Relaxed structures from a DFT study of Cu substituting for Co at the coincidence interface of Si-terminated CoSi2(111) with N-terminated wurtzite AlN(000-1)

They can include metastable forms and reference structures, such as a clean host or a free molecule. Learned potentials proposed many of the starting structures, and made any amorphous part.

A slab (Al52Co35CuN52Si72, net moment 7 μB), relaxed in r2SCAN with the first 53 atoms held:
212
Lattice="11.2757 0 0 -5.6379 9.765 0 0 0 33.66" pbc="T T F"
N 0.176 6.709 13.651
N 9.715 0.719 13.846
N 4.488 2.232 13.799
N 7.559 2.936 13.782
N -0.649 3.712 13.794
N 2.351 4.533 13.793
N 5.415 5.24 13.789
N -2.798 5.924 13.778
N 3.19 7.514 13.79
N 6.253 8.213 13.85
N -2.012 8.928 13.806
N 0.988 9.7 13.783
N 1.488 1.466 13.862
Al 6.229 1.706 14.346
Al 3.259 0.918 14.441
Al 9.303 2.517 14.44
Al 4.09 4 14.354
Al 7.144 4.7 14.353
Al -1.04 5.482 14.376
Al 1.856 6.281 14.371
Al 4.889 6.96 14.434
Al -0.272 8.388 14.364
Al 1.117 3.248 14.46
Al -3.301 7.631 14.463
Al 2.716 9.279 14.459
Al 0.179 0.21 14.569
Si 2.111 7.807 16.637
Si -1.71 7.852 16.642
Si 2.057 1.276 16.737
Si 9.616 1.294 16.721
Si 0.177 4.501 16.654
Si 5.817 7.832 16.716
Si 5.848 1.311 16.752
Si 3.943 4.515 16.758
Si 7.682 4.557 16.756
Co 0.189 6.721 16.759
Co 0.189 0.208 17.189
Co 3.943 0.233 17.203
Co 7.775 0.165 17.151
Co -1.701 3.445 17.211
Co 1.996 3.418 17.222
Co 3.966 6.725 17.178
Co -3.564 6.808 17.154
Co 5.824 3.458 17.36
Si -1.681 5.663 17.95
Si 2.048 5.628 17.963
Si 0.211 8.884 17.974
Si 7.712 2.344 18.084
Si 0.158 2.354 18.128
Si 3.924 2.384 18.12
Si 5.842 5.656 18.052
Si -3.567 8.929 18.094
Si 3.972 8.88 18.094
Cu 3.577 5.666 5.251
N 4.044 4.051 6.434
N 1.998 6.186 6.439
N 4.895 6.922 6.412
N 3.211 0.971 6.493
N 9.274 2.464 6.495
N -1.093 5.464 6.539
N -0.247 8.459 6.533
N 0.161 0.184 6.597
N 6.22 1.742 6.605
N 1.032 3.187 6.647
N 7.126 4.728 6.641
N -3.3 7.725 6.587
N 2.768 9.239 6.634
Al 4.426 2.267 6.85
Al 0.218 6.706 6.822
Al 9.7 0.782 6.946
Al -0.754 3.712 6.897
Al -2.783 5.96 6.942
Al 6.177 8.149 6.895
Al -1.952 9.024 6.884
Al 0.991 9.705 6.948
Al 1.529 1.411 6.951
Al 7.608 2.954 6.95
Al 2.331 4.46 7.048
Al 5.372 5.227 7.011
Al 3.222 7.47 7.008
N 0.22 6.714 8.85
N 9.729 0.693 8.895
N 1.463 1.451 8.897
N 4.516 2.237 8.856
N 7.543 2.97 8.905
N -0.665 3.696 8.883
N 2.346 4.451 8.941
N 5.385 5.225 8.931
N -2.864 5.976 8.884
N 3.22 7.487 8.919
N 6.242 8.215 8.855
N -2.009 8.96 8.865
N 1.052 9.751 8.888
Al -1.095 5.463 9.326
Al -0.261 8.461 9.327
Al 0.178 0.197 9.431
Al 3.219 0.957 9.361
Al 6.234 1.729 9.415
Al 9.298 2.459 9.382
Al 1.041 3.196 9.443
Al 4.088 3.963 9.437
Al 7.125 4.721 9.428
Al 1.922 6.222 9.409
Al 4.95 6.981 9.436
Al -3.298 7.726 9.407
Al 2.778 9.239 9.432
N 3.209 0.955 11.33
N 6.235 1.714 11.346
N 9.298 2.456 11.332
N -1.115 5.452 11.273
N 1.931 6.231 11.318
N -3.305 7.711 11.339
N -0.271 8.476 11.278
N 0.182 0.203 11.366
N 1.062 3.203 11.365
N 4.088 3.974 11.362
N 7.129 4.713 11.351
N 4.951 6.987 11.358
N 2.774 9.245 11.352
Al -2.826 5.959 11.849
Al 0.175 6.719 11.766
Al 9.724 0.715 11.905
Al 1.485 1.453 11.911
Al 4.498 2.211 11.873
Al 7.562 2.95 11.857
Al -0.676 3.716 11.854
Al 2.345 4.487 11.868
Al 5.397 5.231 11.869
Al 3.207 7.493 11.867
Al 6.254 8.224 11.92
Al -1.997 8.96 11.851
Al 1.02 9.712 11.852
Si 7.716 0.202 19.544
Si -3.571 6.733 19.538
Si 0.188 6.724 19.494
Si 3.954 6.723 19.546
Si 0.183 0.205 19.579
Si 3.946 0.215 19.567
Si -1.702 3.455 19.565
Si 2.053 3.459 19.584
Si 5.829 3.462 19.633
Co -1.67 5.649 20.224
Co 2.047 5.659 20.245
Co 0.194 8.868 20.24
Co 7.714 2.359 20.343
Co 5.832 5.65 20.32
Co -3.568 8.892 20.335
Co 3.944 8.886 20.338
Co 0.174 2.371 20.369
Co 3.94 2.372 20.371
Si 2.063 1.291 21.11
Si 5.83 1.271 21.106
Si 9.581 1.284 21.14
Si 0.186 4.559 21.083
Si 3.933 4.569 21.069
Si 7.725 4.557 21.067
Si -1.683 7.801 21.084
Si 2.066 7.804 21.107
Si 5.828 7.806 21.098
Si 7.711 2.377 22.629
Si -1.684 5.641 22.566
Si 5.836 5.638 22.624
Si 2.063 5.651 22.589
Si -3.56 8.883 22.639
Si 0.191 8.877 22.566
Si 3.952 8.881 22.63
Si 0.171 2.367 22.672
Si 3.965 2.363 22.667
Co 2.068 1.285 23.402
Co 5.853 1.261 23.42
Co 0.184 4.559 23.369
Co 3.946 4.558 23.36
Co 7.723 4.552 23.364
Co -1.675 7.799 23.375
Co 2.061 7.82 23.415
Co 5.832 7.804 23.394
Co 9.56 1.272 23.456
Si 2.066 3.473 24.136
Si 5.829 3.471 24.137
Si -3.555 6.717 24.14
Si 0.201 0.203 24.17
Si 3.943 0.197 24.163
Si 7.704 0.193 24.176
Si -1.679 3.477 24.156
Si 0.187 6.707 24.166
Si 3.949 6.711 24.15
Si 2.074 1.272 25.699
Si 5.862 1.269 25.704
Si 9.558 1.27 25.731
Si 0.18 4.56 25.673
Si 3.964 4.558 25.665
Si 7.717 4.569 25.662
Si -1.696 7.789 25.668
Si 2.07 7.829 25.698
Si 5.851 7.792 25.685
Co 5.83 3.43 26.434
Co 2.076 3.463 26.417
Co -3.561 6.715 26.422
Co 3.921 6.73 26.449
Co 0.168 0.226 26.467
Co 3.985 0.228 26.463
Co -1.68 3.429 26.455
Co 0.232 6.731 26.471
Si 0.239 2.407 27.083
Si 3.916 2.407 27.074
Si 7.707 2.514 27.097
Si -1.673 5.628 27.102
Si 2.078 5.578 27.093
Si 5.824 5.623 27.081
Si 0.061 8.809 27.137
Si 4.067 8.814 27.113
Si -3.557 8.89 27.098

A slab (Al52Co35CuN52Si72, net moment 8 μB), relaxed in r2SCAN with the first 53 atoms held:
212
Lattice="11.2757 0 0 -5.6379 9.765 0 0 0 33.66" pbc="T T F"
N 0.176 6.709 13.651
N 9.715 0.719 13.846
N 4.488 2.232 13.799
N 7.559 2.936 13.782
N -0.649 3.712 13.794
N 2.351 4.533 13.793
N 5.415 5.24 13.789
N -2.798 5.924 13.778
N 3.19 7.514 13.79
N 6.253 8.213 13.85
N -2.012 8.928 13.806
N 0.988 9.7 13.783
N 1.488 1.466 13.862
Al 6.229 1.706 14.346
Al 3.259 0.918 14.441
Al 9.303 2.517 14.44
Al 4.09 4 14.354
Al 7.144 4.7 14.353
Al -1.04 5.482 14.376
Al 1.856 6.281 14.371
Al 4.889 6.96 14.434
Al -0.272 8.388 14.364
Al 1.117 3.248 14.46
Al -3.301 7.631 14.463
Al 2.716 9.279 14.459
Al 0.179 0.21 14.569
Si 2.111 7.807 16.637
Si -1.71 7.852 16.642
Si 2.057 1.276 16.737
Si 9.616 1.294 16.721
Si 0.177 4.501 16.654
Si 5.817 7.832 16.716
Si 5.848 1.311 16.752
Si 3.943 4.515 16.758
Si 7.682 4.557 16.756
Co 0.189 6.721 16.759
Co 0.189 0.208 17.189
Co 3.943 0.233 17.203
Co 7.775 0.165 17.151
Co -1.701 3.445 17.211
Co 1.996 3.418 17.222
Co 3.966 6.725 17.178
Co -3.564 6.808 17.154
Co 5.824 3.458 17.36
Si -1.681 5.663 17.95
Si 2.048 5.628 17.963
Si 0.211 8.884 17.974
Si 7.712 2.344 18.084
Si 0.158 2.354 18.128
Si 3.924 2.384 18.12
Si 5.842 5.656 18.052
Si -3.567 8.929 18.094
Si 3.972 8.88 18.094
N 3.216 0.968 6.537
N 9.28 2.467 6.5
N 4.081 3.968 6.55
N -1.122 5.465 6.548
N 4.951 6.968 6.501
N -0.26 8.471 6.538
N 0.175 0.207 6.617
N 6.244 1.714 6.627
N 1.04 3.209 6.616
N 7.111 4.719 6.625
N 1.91 6.225 6.621
N -3.29 7.731 6.614
N 2.782 9.23 6.613
Al 9.705 0.783 6.947
Al 4.462 2.234 6.927
Al -0.749 3.721 6.897
Al 5.327 5.243 6.912
Al 0.121 6.737 6.909
Al 3.281 7.459 6.939
Al 6.202 8.174 6.949
Al -1.95 9.019 6.909
Al 1.001 9.681 6.95
Al 1.532 1.44 6.964
Al 7.609 2.946 6.953
Al 2.391 4.451 6.957
Al -2.806 5.96 6.95
N 9.731 0.691 8.894
N 1.466 1.464 8.904
N 4.523 2.202 8.908
N 7.544 2.968 8.904
N -0.668 3.696 8.882
N 2.34 4.465 8.897
N 5.394 5.22 8.901
N -2.875 5.972 8.891
N 0.197 6.716 8.888
N 3.206 7.483 8.887
N 6.259 8.24 8.896
N -2.011 8.961 8.887
N 1.062 9.745 8.892
Al -1.113 5.453 9.343
Al -0.262 8.475 9.348
Al 0.181 0.21 9.448
Al 3.212 0.951 9.394
Al 6.247 1.719 9.431
Al 9.299 2.458 9.382
Al 1.045 3.213 9.432
Al 4.093 3.964 9.385
Al 7.111 4.718 9.427
Al 1.918 6.223 9.403
Al 4.954 6.976 9.384
Al -3.296 7.723 9.428
Al 2.784 9.229 9.428
N 3.204 0.952 11.349
N 9.299 2.456 11.333
N 4.084 3.975 11.34
N -1.12 5.448 11.282
N 1.931 6.23 11.313
N 4.948 6.986 11.337
N -0.27 8.48 11.29
N 2.777 9.241 11.349
N 0.181 0.21 11.377
N 6.243 1.71 11.357
N 1.065 3.21 11.358
N 7.126 4.71 11.351
N -3.302 7.707 11.354
Al 0.175 6.718 11.764
Al 9.722 0.714 11.907
Al 1.483 1.459 11.916
Al 4.498 2.216 11.862
Al 7.564 2.951 11.86
Al -0.674 3.714 11.854
Al 2.351 4.488 11.864
Al 5.39 5.232 11.856
Al -2.832 5.955 11.854
Al 3.212 7.489 11.862
Al 6.249 8.222 11.91
Al -1.998 8.958 11.861
Al 1.026 9.71 11.857
Si 7.716 0.202 19.549
Si -3.57 6.733 19.539
Si 0.189 6.724 19.494
Si 3.954 6.721 19.547
Si 0.185 0.206 19.579
Si 3.947 0.215 19.568
Si -1.7 3.457 19.565
Si 2.054 3.459 19.581
Si 5.828 3.462 19.634
Co -1.669 5.65 20.226
Co 2.048 5.656 20.241
Co 0.195 8.867 20.238
Co 7.715 2.361 20.342
Co 5.833 5.651 20.322
Co -3.567 8.892 20.338
Co 3.946 8.885 20.336
Co 0.177 2.374 20.365
Co 3.937 2.374 20.367
Si 2.063 1.291 21.113
Si 5.829 1.271 21.102
Si 9.583 1.284 21.133
Si 0.187 4.559 21.086
Si 3.933 4.569 21.072
Si 7.726 4.558 21.068
Si -1.681 7.802 21.086
Si 2.066 7.802 21.106
Si 5.829 7.806 21.1
Si 7.713 2.373 22.634
Si -1.679 5.639 22.57
Si 2.066 5.647 22.586
Si 5.836 5.636 22.629
Si -3.558 8.886 22.644
Si 0.196 8.878 22.569
Si 3.951 8.882 22.635
Si 0.18 2.371 22.669
Si 3.962 2.368 22.665
Co 2.071 1.289 23.405
Co 5.845 1.267 23.405
Co 9.573 1.277 23.436
Co 7.725 4.549 23.364
Co 0.19 4.559 23.372
Co 3.945 4.558 23.364
Co -1.67 7.8 23.376
Co 2.064 7.81 23.403
Co 5.832 7.805 23.396
Si 5.832 3.468 24.146
Si -3.553 6.717 24.146
Si 0.2 0.203 24.179
Si 3.949 0.197 24.172
Si 7.706 0.194 24.164
Si -1.678 3.474 24.164
Si 2.069 3.473 24.156
Si 0.191 6.711 24.178
Si 3.95 6.714 24.162
Si 2.075 1.286 25.706
Si 5.811 1.299 25.693
Si 9.612 1.303 25.718
Si 0.191 4.555 25.68
Si 3.956 4.552 25.674
Si 7.717 4.553 25.665
Si -1.681 7.799 25.675
Si 2.069 7.773 25.693
Si 5.836 7.801 25.69
Co 2.077 3.465 26.442
Co 5.832 3.455 26.439
Co -3.561 6.716 26.427
Co 0.191 0.213 26.47
Co 3.961 0.214 26.466
Co -1.68 3.456 26.458
Co 0.206 6.717 26.476
Co 3.945 6.718 26.456
Cu 7.707 0.201 26.672
Si 0.216 2.395 27.11
Si 3.941 2.392 27.101
Si -1.686 5.633 27.104
Si 2.077 5.609 27.118
Si 5.837 5.628 27.085
Si -3.557 8.879 27.101
Si 7.71 2.501 27.191
Si 0.083 8.821 27.225
Si 4.059 8.821 27.209

A slab (Al52Co35CuN52Si72, net moment 7 μB), relaxed in r2SCAN with the first 53 atoms held:
212
Lattice="11.2757 0 0 -5.6379 9.765 0 0 0 33.66" pbc="T T F"
N 0.176 6.709 13.651
N 9.715 0.719 13.846
N 4.488 2.232 13.799
N 7.559 2.936 13.782
N -0.649 3.712 13.794
N 2.351 4.533 13.793
N 5.415 5.24 13.789
N -2.798 5.924 13.778
N 3.19 7.514 13.79
N 6.253 8.213 13.85
N -2.012 8.928 13.806
N 0.988 9.7 13.783
N 1.488 1.466 13.862
Al 6.229 1.706 14.346
Al 3.259 0.918 14.441
Al 9.303 2.517 14.44
Al 4.09 4 14.354
Al 7.144 4.7 14.353
Al -1.04 5.482 14.376
Al 1.856 6.281 14.371
Al 4.889 6.96 14.434
Al -0.272 8.388 14.364
Al 1.117 3.248 14.46
Al -3.301 7.631 14.463
Al 2.716 9.279 14.459
Al 0.179 0.21 14.569
Si 2.111 7.807 16.637
Si -1.71 7.852 16.642
Si 2.057 1.276 16.737
Si 9.616 1.294 16.721
Si 0.177 4.501 16.654
Si 5.817 7.832 16.716
Si 5.848 1.311 16.752
Si 3.943 4.515 16.758
Si 7.682 4.557 16.756
Co 0.189 6.721 16.759
Co 0.189 0.208 17.189
Co 3.943 0.233 17.203
Co 7.775 0.165 17.151
Co -1.701 3.445 17.211
Co 1.996 3.418 17.222
Co 3.966 6.725 17.178
Co -3.564 6.808 17.154
Co 5.824 3.458 17.36
Si -1.681 5.663 17.95
Si 2.048 5.628 17.963
Si 0.211 8.884 17.974
Si 7.712 2.344 18.084
Si 0.158 2.354 18.128
Si 3.924 2.384 18.12
Si 5.842 5.656 18.052
Si -3.567 8.929 18.094
Si 3.972 8.88 18.094
Cu 1.469 8.025 5.278
N 1.897 6.309 6.421
N -0.164 8.465 6.441
N 2.704 9.178 6.434
N 3.221 0.969 6.469
N 9.267 2.451 6.502
N 4.96 6.985 6.54
N 0.158 0.214 6.59
N 1.045 3.227 6.59
N 4.066 3.999 6.605
N 7.117 4.731 6.623
N -1.116 5.459 6.585
N -3.262 7.742 6.597
N 6.231 1.739 6.659
Al 9.629 0.711 6.845
Al -1.907 9.033 6.831
Al 1.541 1.442 6.927
Al 4.446 2.198 6.943
Al -0.756 3.705 6.905
Al 2.31 4.581 6.879
Al 7.605 2.962 6.957
Al 5.371 5.291 6.962
Al -2.798 5.964 6.961
Al 0.154 6.69 6.988
Al 3.268 7.466 6.978
Al 6.222 8.19 6.958
Al 1.045 9.736 7.051
N 9.719 0.675 8.844
N 2.346 4.476 8.843
N -1.976 8.955 8.835
N 1.467 1.462 8.874
N 4.511 2.226 8.899
N 7.544 2.969 8.909
N -0.667 3.688 8.882
N 5.384 5.211 8.911
N -2.881 5.973 8.899
N 0.186 6.727 8.923
N 3.22 7.483 8.916
N 6.275 8.246 8.898
N 1.044 9.747 8.944
Al -1.119 5.447 9.348
Al 0.17 0.218 9.423
Al 3.208 0.942 9.364
Al 6.239 1.732 9.445
Al 9.303 2.438 9.362
Al 1.055 3.212 9.407
Al 4.073 3.974 9.417
Al 7.113 4.716 9.434
Al 1.924 6.233 9.396
Al 4.959 6.987 9.393
Al -3.28 7.732 9.417
Al -0.262 8.473 9.405
Al 2.788 9.225 9.428
N 3.205 0.949 11.329
N 9.299 2.449 11.323
N 1.071 3.211 11.341
N 4.077 3.978 11.348
N -1.123 5.442 11.286
N 1.931 6.224 11.31
N 4.957 6.986 11.342
N -3.294 7.714 11.346
N -0.275 8.48 11.318
N 0.178 0.215 11.362
N 6.236 1.719 11.364
N 7.124 4.711 11.354
N 2.779 9.243 11.353
Al -0.674 3.707 11.846
Al 0.174 6.71 11.765
Al 9.723 0.713 11.908
Al 1.482 1.459 11.905
Al 4.492 2.215 11.867
Al 7.567 2.952 11.86
Al 2.344 4.489 11.873
Al 5.391 5.234 11.863
Al -2.831 5.958 11.853
Al 3.213 7.488 11.856
Al 6.253 8.227 11.904
Al -2.001 8.962 11.874
Al 1.028 9.715 11.859
Si 7.716 0.202 19.544
Si -3.571 6.733 19.538
Si 0.188 6.724 19.494
Si 3.954 6.723 19.546
Si 0.183 0.205 19.579
Si 3.947 0.215 19.567
Si -1.702 3.455 19.565
Si 2.053 3.459 19.584
Si 5.829 3.462 19.633
Co -1.67 5.649 20.224
Co 2.047 5.659 20.245
Co 0.194 8.868 20.24
Co 7.714 2.359 20.343
Co 5.832 5.651 20.32
Co -3.568 8.892 20.335
Co 3.944 8.886 20.338
Co 0.174 2.371 20.369
Co 3.94 2.372 20.371
Si 2.063 1.291 21.11
Si 5.83 1.271 21.106
Si 9.581 1.284 21.14
Si 0.186 4.559 21.083
Si 3.933 4.569 21.069
Si 7.725 4.557 21.067
Si -1.683 7.801 21.084
Si 2.066 7.804 21.107
Si 5.828 7.806 21.098
Si 7.711 2.377 22.629
Si -1.684 5.641 22.566
Si 5.836 5.638 22.624
Si 2.063 5.651 22.589
Si -3.56 8.882 22.639
Si 0.191 8.877 22.566
Si 3.952 8.881 22.63
Si 0.171 2.367 22.672
Si 3.965 2.363 22.667
Co 2.068 1.285 23.402
Co 5.853 1.261 23.42
Co 0.184 4.56 23.369
Co 3.946 4.558 23.36
Co 7.723 4.552 23.364
Co -1.675 7.799 23.375
Co 2.061 7.82 23.415
Co 5.832 7.804 23.394
Co 9.56 1.272 23.456
Si 2.066 3.473 24.136
Si 5.829 3.47 24.137
Si -3.555 6.717 24.14
Si 0.201 0.203 24.17
Si 3.943 0.197 24.163
Si 7.704 0.193 24.176
Si -1.679 3.477 24.156
Si 0.187 6.707 24.167
Si 3.949 6.711 24.151
Si 2.074 1.272 25.699
Si 5.862 1.269 25.704
Si 9.558 1.27 25.731
Si 0.18 4.56 25.673
Si 3.964 4.558 25.665
Si 7.717 4.568 25.662
Si -1.696 7.789 25.668
Si 2.07 7.829 25.698
Si 5.851 7.792 25.685
Co 5.83 3.429 26.435
Co 2.076 3.463 26.417
Co -3.561 6.715 26.422
Co 3.92 6.73 26.449
Co 0.168 0.225 26.467
Co 3.985 0.228 26.464
Co -1.68 3.429 26.456
Co 0.232 6.732 26.472
Si 0.239 2.407 27.083
Si 3.916 2.407 27.074
Si 7.707 2.514 27.097
Si -1.673 5.628 27.102
Si 2.078 5.578 27.093
Si 5.824 5.623 27.081
Si 0.061 8.809 27.137
Si 4.067 8.814 27.113
Si -3.557 8.89 27.098

A slab (Al52Co35CuN52Si72, net moment 6.9 μB), relaxed in r2SCAN with the first 53 atoms held:
212
Lattice="11.2757 0 0 -5.6379 9.765 0 0 0 33.66" pbc="T T F"
N 0.176 6.709 13.651
N 9.715 0.719 13.846
N 4.488 2.232 13.799
N 7.559 2.936 13.782
N -0.649 3.712 13.794
N 2.351 4.533 13.793
N 5.415 5.24 13.789
N -2.798 5.924 13.778
N 3.19 7.514 13.79
N 6.253 8.213 13.85
N -2.012 8.928 13.806
N 0.988 9.7 13.783
N 1.488 1.466 13.862
Al 6.229 1.706 14.346
Al 3.259 0.918 14.441
Al 9.303 2.517 14.44
Al 4.09 4 14.354
Al 7.144 4.7 14.353
Al -1.04 5.482 14.376
Al 1.856 6.281 14.371
Al 4.889 6.96 14.434
Al -0.272 8.388 14.364
Al 1.117 3.248 14.46
Al -3.301 7.631 14.463
Al 2.716 9.279 14.459
Al 0.179 0.21 14.569
Si 2.111 7.807 16.637
Si -1.71 7.852 16.642
Si 2.057 1.276 16.737
Si 9.616 1.294 16.721
Si 0.177 4.501 16.654
Si 5.817 7.832 16.716
Si 5.848 1.311 16.752
Si 3.943 4.515 16.758
Si 7.682 4.557 16.756
Co 0.189 6.721 16.759
Co 0.189 0.208 17.189
Co 3.943 0.233 17.203
Co 7.775 0.165 17.151
Co -1.701 3.445 17.211
Co 1.996 3.418 17.222
Co 3.966 6.725 17.178
Co -3.564 6.808 17.154
Co 5.824 3.458 17.36
Si -1.681 5.663 17.95
Si 2.048 5.628 17.963
Si 0.211 8.884 17.974
Si 7.712 2.344 18.084
Si 0.158 2.354 18.128
Si 3.924 2.384 18.12
Si 5.842 5.656 18.052
Si -3.567 8.929 18.094
Si 3.972 8.88 18.094
Cu 2.779 9.258 4.64
N 3.215 0.968 6.525
N 9.277 2.46 6.492
N 4.082 3.968 6.543
N -1.122 5.463 6.538
N 4.947 6.974 6.494
N -0.253 8.472 6.535
N 2.782 9.23 6.45
N 0.17 0.206 6.62
N 6.247 1.709 6.63
N 1.04 3.211 6.615
N 7.11 4.721 6.625
N 1.912 6.231 6.624
N -3.288 7.732 6.615
Al 9.685 0.766 6.946
Al 4.462 2.231 6.925
Al -0.753 3.718 6.898
Al 5.323 5.248 6.913
Al 0.119 6.734 6.914
Al 3.275 7.486 6.939
Al -1.946 9.023 6.91
Al 1.532 1.439 6.964
Al 7.609 2.947 6.958
Al 2.393 4.454 6.958
Al -2.803 5.96 6.952
Al 6.203 8.173 6.955
Al 1.028 9.674 6.951
N 9.726 0.69 8.888
N 1.465 1.464 8.903
N 4.524 2.202 8.906
N 7.545 2.968 8.906
N -0.669 3.695 8.881
N 2.34 4.466 8.896
N 5.393 5.222 8.901
N -2.875 5.973 8.892
N 0.197 6.717 8.89
N 3.208 7.488 8.882
N 6.259 8.24 8.898
N -2.008 8.962 8.887
N 1.066 9.741 8.888
Al -1.113 5.453 9.343
Al 0.176 0.212 9.445
Al 3.211 0.951 9.393
Al 6.248 1.713 9.428
Al 9.3 2.454 9.384
Al 1.045 3.213 9.43
Al 4.094 3.964 9.385
Al 7.11 4.719 9.426
Al 1.922 6.227 9.401
Al 4.95 6.978 9.386
Al -3.295 7.724 9.428
Al -0.259 8.478 9.351
Al 2.784 9.229 9.433
N 3.204 0.952 11.348
N 9.299 2.456 11.334
N 4.084 3.975 11.339
N -1.12 5.448 11.282
N 1.932 6.23 11.312
N 4.948 6.987 11.338
N -0.27 8.48 11.292
N 0.18 0.211 11.375
N 6.243 1.71 11.356
N 1.065 3.21 11.357
N 7.126 4.71 11.351
N -3.302 7.708 11.354
N 2.778 9.241 11.352
Al 0.175 6.718 11.763
Al 9.723 0.715 11.908
Al 1.482 1.459 11.914
Al 4.499 2.216 11.861
Al 7.564 2.951 11.858
Al -0.674 3.714 11.854
Al 2.351 4.488 11.863
Al 5.391 5.232 11.855
Al -2.831 5.955 11.854
Al 3.212 7.488 11.863
Al 6.249 8.222 11.908
Al -1.998 8.958 11.861
Al 1.025 9.71 11.858
Si 7.716 0.202 19.544
Si -3.571 6.733 19.538
Si 0.188 6.724 19.493
Si 3.954 6.723 19.546
Si 0.183 0.205 19.579
Si 3.947 0.215 19.567
Si -1.702 3.455 19.565
Si 2.053 3.459 19.584
Si 5.829 3.462 19.633
Co -1.67 5.649 20.224
Co 2.047 5.659 20.245
Co 0.194 8.868 20.24
Co 7.714 2.359 20.343
Co 5.832 5.65 20.32
Co -3.568 8.892 20.335
Co 3.944 8.886 20.338
Co 0.174 2.371 20.369
Co 3.94 2.372 20.371
Si 2.063 1.291 21.11
Si 5.83 1.271 21.106
Si 9.581 1.284 21.14
Si 0.186 4.559 21.083
Si 3.933 4.569 21.069
Si 7.725 4.557 21.067
Si -1.683 7.801 21.084
Si 2.066 7.804 21.107
Si 5.828 7.806 21.098
Si 7.711 2.377 22.629
Si -1.683 5.641 22.566
Si 5.836 5.638 22.624
Si 2.063 5.651 22.589
Si -3.56 8.882 22.639
Si 0.191 8.877 22.566
Si 3.952 8.881 22.63
Si 0.171 2.366 22.672
Si 3.966 2.363 22.667
Co 2.069 1.285 23.402
Co 5.853 1.261 23.42
Co 0.184 4.559 23.369
Co 3.946 4.558 23.36
Co 7.723 4.552 23.364
Co -1.675 7.799 23.375
Co 2.061 7.82 23.415
Co 5.832 7.803 23.394
Co 9.56 1.272 23.456
Si 2.066 3.473 24.136
Si 5.829 3.47 24.137
Si -3.555 6.717 24.14
Si 0.201 0.203 24.17
Si 3.943 0.197 24.163
Si 7.704 0.193 24.176
Si -1.679 3.477 24.156
Si 0.187 6.707 24.166
Si 3.949 6.711 24.15
Si 2.074 1.272 25.699
Si 5.862 1.268 25.704
Si 9.558 1.27 25.731
Si 0.18 4.56 25.673
Si 3.964 4.558 25.665
Si 7.717 4.568 25.662
Si -1.696 7.789 25.668
Si 2.07 7.829 25.698
Si 5.851 7.792 25.684
Co 5.83 3.429 26.434
Co 2.076 3.463 26.417
Co -3.561 6.715 26.422
Co 3.921 6.73 26.448
Co 0.168 0.225 26.467
Co 3.985 0.228 26.463
Co -1.68 3.429 26.455
Co 0.232 6.731 26.471
Si 0.239 2.407 27.083
Si 3.916 2.407 27.074
Si 7.707 2.514 27.097
Si -1.673 5.628 27.102
Si 2.078 5.578 27.093
Si 5.824 5.623 27.081
Si 0.061 8.809 27.137
Si 4.067 8.814 27.113
Si -3.557 8.89 27.098
